Calculated properties

## GaAgOS in No. 14, CB electrons
r²SCAN+SOC results
thermopower at 600 K for a doping level of 1e+18 cm⁻³: -439 μV K⁻¹
thermopower at 600 K for a doping level of 1e+19 cm⁻³: -246 μV K⁻¹
thermopower at 600 K for a doping level of 1e+20 cm⁻³: -88 μV K⁻¹

## rock-salt zirconium monocarbide, mobile holes (h⁺)
r²SCAN+SOC results
remark: The undoped crystal's own electrons and holes change the coefficient by 10 μV/K or more up to 10²¹ per cm³ at 300 K, up to 10²¹ at 600 K and up to 10²¹ at 900 K, and the second set's often at heavier doping and lower temperature too. Those values, of which some even have their sign reversed, hang on the overlap, and on giving electrons and holes the same relaxation time. r2SCAN can close a real gap. HSE06 gives these bands no gap
thermopower at 600 K for a doping level of 1e+18 cm⁻³: -14 μV K⁻¹
thermopower at 600 K for a doping level of 1e+19 cm⁻³: -14 μV K⁻¹
thermopower at 600 K for a doping level of 1e+20 cm⁻³: -13 μV K⁻¹
thermopower at 600 K for a doping level of 1e+21 cm⁻³: 2 μV K⁻¹

## hexagonal palladium silicide, CB electrons
r²SCAN+SOC results
remark: The undoped crystal's own electrons and holes change the coefficient by 10 μV/K or more up to 10²¹ per cm³ at 300 K, up to 10²¹ at 600 K and up to 10²¹ at 900 K, and the second set's often at heavier doping and lower temperature too. Those values, of which some even have their sign reversed, hang on the overlap, and on giving electrons and holes the same relaxation time. HSE06 gives these bands no gap
thermopower at 600 K for a doping level of 1e+18 cm⁻³: 11 μV K⁻¹
thermopower at 600 K for a doping level of 1e+19 cm⁻³: 11 μV K⁻¹
thermopower at 600 K for a doping level of 1e+20 cm⁻³: 11 μV K⁻¹
thermopower at 600 K for a doping level of 1e+21 cm⁻³: 11 μV K⁻¹

## alpha-calcium pentafluoroaluminate, CB electrons
r²SCAN+SOC results
thermopower at 600 K for a doping level of 1e+18 cm⁻³: -512 μV K⁻¹
thermopower at 600 K for a doping level of 1e+19 cm⁻³: -316 μV K⁻¹
thermopower at 600 K for a doping level of 1e+20 cm⁻³: -138 μV K⁻¹